Formula, Symmetry, Method, Result
MgBeF4, I41/a, DFT (r2SCAN), magnetic moment 0.00 μB per atom
thortveitite-type In2Ge2O7, C2/m, DFT (r2SCAN), density 5.65 g/cm³; energy above competing phases 12 meV/atom; cohesive energy 4.75 eV/atom